Calculated properties

crystal, space group, system, functional, result
LuNiSn4, #65, "(0 1 0) surface, Lu-terminated, with Sn beneath and, on the other side, terminated by 2 Sn, with Ni beneath", r2SCAN meta-GGA, mean surface energy 0.77 J/m²; mean tensile surface stress averaged over directions 0.7 N/m
NiPt5, #65, "(0 0 1) surface, NiPt2-terminated, with 3 Pt beneath and, on the other side, terminated by 3 Pt, with NiPt2 beneath", r2SCAN meta-GGA, mean surface energy 2.17 J/m²; mean tensile surface stress averaged over directions 2.8 N/m
ordered Mg0.2Hg0.8Se, #119, "(0 0 1) surface, terminated by half a plane of Hg, with Se, Hg, Se, Hg, Se and Hg beneath and, on the other side, terminated by half a plane of Hg, with Se and Mg beneath", r2SCAN+rVV10, mean surface energy 0.27 J/m²; mean tensile surface stress averaged over directions 0.2 N/m
ZrTiN2, R-3m, "(10-11) surface, ending in Zr over N and, on the other side, ending in N over Ti", r2SCAN meta-GGA, mean surface energy 2.42 J/m²; mean tensile surface stress averaged over directions 0.2 N/m
Sr3NF3, #221, "(2 1 0) surface, SrF2-terminated, with Sr2NF beneath and, on the other side, Sr2NF-terminated, with SrF2 beneath", r2SCAN meta-GGA, mean surface energy 0.70 J/m²; filled surface states above valence top 0.15 eV; empty surface states below conduction bottom 0.56 eV; mean tensile surface stress averaged over directions 0.5 N/m
LaFeN2, #152, "(10-10) surface, N-terminated, with La beneath and, on the other side, N-terminated, with LaFe beneath", r2SCAN meta-GGA, mean surface energy 1.40 J/m²; filled surface states above valence top 0.38 eV; empty surface states below conduction bottom 0.46 eV; mean tensile surface stress averaged over directions -0.5 N/m
Sr2Ir4InSb3, #115, "(1 0 0) surface, SrIr2Sb2-terminated, with SrIr2InSb beneath and, on the other side, SrIr2InSb-terminated, with SrIr2Sb2 beneath", r2SCAN meta-GGA, mean surface energy 0.89 J/m²; mean tensile surface stress averaged over directions 1.9 N/m
TiV3O8, #8, "(1 0 0) surface, O-terminated, with V and 2 O beneath and, on the other side, O-terminated, with V beneath", r2SCAN meta-GGA, mean surface energy 0.90 J/m²; mean tensile surface stress averaged over directions -0.2 N/m
Ti3NbN4, #221, "(2 1 0) surface, terminated by NbN (out of TiNbN2), with Ti2N2 beneath and, on the other side, terminated by TiN (out of TiNbN2), with Ti2N2 beneath", r2SCAN meta-GGA, mean surface energy 2.24 J/m²; mean tensile surface stress averaged over directions 2.2 N/m
Ba2Ca2Ni3C5, #12, "(2 0 -1) surface, Ba-terminated, with Ni beneath and, on the other side, NiC-terminated, with Ba beneath", r2SCAN meta-GGA, mean surface energy 1.11 J/m²; mean tensile surface stress averaged over directions 1.3 N/m
Mg2V4O9, C2/c, "(001) surface, ending in Mg over 3 O and, on the other side, ending in V over 3 O and V", r2SCAN meta-GGA, mean surface energy 1.29 J/m²; mean tensile surface stress averaged over directions -2.2 N/m
CaAgBi, #186, "(10-12) surface, Ag-terminated, with Bi and 2 Ca beneath and, on the other side, Bi-terminated, with Ag and 2 Ca beneath", r2SCAN+rVV10, mean surface energy 0.82 J/m²; mean tensile surface stress averaged over directions 0.6 N/m
Y3Sc3NiTe2, #189, "(11-20) surface, Sc-terminated, with 2 Y beneath and, on the other side, terminated by 2 Sc, with NiTe2 beneath", r2SCAN meta-GGA, mean surface energy 0.91 J/m²; mean tensile surface stress averaged over directions 0.7 N/m
Ba3Sc2TaO9, #164, "(0001) surface, terminated by half a plane of Sc, with Ba beneath and, on the other side, terminated by half a plane of Sc, with BaO3 beneath", r2SCAN meta-GGA, mean surface energy 1.57 J/m²; mean tensile surface stress averaged over directions -0.1 N/m
Ag6GeO4(SO4), #141, "(0 0 1) surface, terminated by 2 O, with 2 O and Ag beneath and, on the other side, terminated by 4 Ag, with 2 O beneath", r2SCAN meta-GGA, mean surface energy 0.87 J/m²; mean tensile surface stress averaged over directions 0.1 N/m
Sc3IrGa3Si2, #189, "(10-11) surface, Ga-terminated, with Sc beneath and, on the other side, Sc-terminated, with Ga beneath", r2SCAN meta-GGA, mean surface energy 1.63 J/m²; mean tensile surface stress averaged over directions 1.0 N/m
HgSnSe, Cmme, "(111) surface, ending in Hg over Sn and, on the other side, ending in Sn over Se", r2SCAN+rVV10, mean surface energy 0.45 J/m²; mean tensile surface stress averaged over directions 0.1 N/m
chromium monogermanide, #198, "(1 1 1) surface, Cr-terminated, with 2 Ge beneath and, on the other side, Ge-terminated, with 3 Cr beneath", r2SCAN meta-GGA, mean surface energy 1.24 J/m²; mean tensile surface stress averaged over directions 0.5 N/m
Sr2CaAg2Al7, R-3m, "(10-11) surface, ending in Ca over Al and, on the other side, ending in Al over Sr", r2SCAN meta-GGA, mean surface energy 0.86 J/m²; mean tensile surface stress averaged over directions 0.9 N/m
Ga8As7P, F-43m, "(110) surface, ending in Ga4As4 over Ga4As3P and, on the other side, ending in Ga4As3P over Ga4As4", r2SCAN meta-GGA, mean surface energy 0.73 J/m²; mean tensile surface stress averaged over directions 0.6 N/m
MnCu7, Fm-3m, "(100) surface, ending in 4 Cu over MnCu3 and, on the other side, ending in MnCu3 over 4 Cu", r2SCAN meta-GGA, mean surface energy 1.66 J/m²; mean tensile surface stress averaged over directions 1.3 N/m
Co4Pt5, #139, "(1 0 0) surface, terminated by half a plane of Co2Pt, with Co2Pt beneath and, on the other side, terminated by half a plane of Co2Pt, with 3 Pt beneath", r2SCAN meta-GGA, mean surface energy 2.13 J/m²; mean tensile surface stress averaged over directions 1.7 N/m
D023 hafnium trialuminide, -, "(0 0 1) surface, Al-terminated, with Hf beneath and, on the other side, terminated by 2 Al, with Al beneath", r2SCAN meta-GGA, mean surface energy 1.75 J/m²; mean tensile surface stress averaged over directions 0.2 N/m
Ba2SrB18, #123, "(0 0 1) surface, terminated by half a plane of Ba, with B, 4 B, B and Ba beneath and, on the other side, terminated by half a plane of Ba, with B, 4 B, B and Sr beneath", r2SCAN meta-GGA, mean surface energy 2.45 J/m²; mean tensile surface stress averaged over directions 0.6 N/m
L21 Cu2ZrIn, -, "(1 0 0) surface, terminated by 2 Cu, with ZrIn beneath and, on the other side, ZrIn-terminated, with 2 Cu beneath", r2SCAN meta-GGA, mean surface energy 1.74 J/m²; mean tensile surface stress averaged over directions 2.6 N/m
tetragonal SBT, -, "(0 0 1) surface, SrO-terminated, with 2 O beneath and, on the other side, terminated by 2 O, with Ta beneath", r2SCAN meta-GGA, mean surface energy 1.21 J/m²; filled surface states above valence top 1.02 eV; empty surface states below conduction bottom 0.20 eV; mean tensile surface stress averaged over directions 3.4 N/m
Bi4V2O11, #8, "(1 1 1) surface, terminated by half a plane of O, with Bi and Bi beneath", r2SCAN meta-GGA, mean surface energy 0.47 J/m²; filled surface states above valence top 0.12 eV; empty surface states below conduction bottom 0.43 eV; mean tensile surface stress averaged over directions 0.3 N/m
Mn3NiIr4, #47, "(0 0 1) surface, MnIr-terminated, with MnIr and NiIr beneath and, on the other side, MnIr-terminated, with NiIr beneath", r2SCAN meta-GGA, mean surface energy 2.85 J/m²; mean tensile surface stress averaged over directions 1.9 N/m
double perovskite Ba2MgTeO6, -, "(1 0 0) surface, O-terminated, with 2 Ba beneath and, on the other side, MgTeO4-terminated, with O beneath", r2SCAN meta-GGA, mean surface energy 1.28 J/m²; filled surface states above valence top 1.07 eV; empty surface states below conduction bottom 0.98 eV; mean tensile surface stress averaged over directions 1.7 N/m
MoAl5, #150, "(0001) surface, MoAl2-terminated, with 3 Al, MoAl2, 3 Al, MoAl2, 3 Al, MoAl2, 3 Al, MoAl2, 3 Al and Al beneath and, on the other side, terminated by 3 Al, with MoAl2, 3 Al and Al beneath", r2SCAN meta-GGA, mean surface energy 1.60 J/m²; mean tensile surface stress averaged over directions 3.4 N/m
Mg2FeIr5B2, P4/mbm, "(100) surface, ending in B over Ir and, on the other side, ending in Mg over Ir", r2SCAN meta-GGA, mean surface energy 2.38 J/m²; mean tensile surface stress averaged over directions 1.3 N/m
Ti3AlC4, Pm-3m, "(210) surface, ending in half a plane of Ti2C2 over TiAlC2", r2SCAN meta-GGA, mean surface energy 2.15 J/m²; mean tensile surface stress averaged over directions 2.2 N/m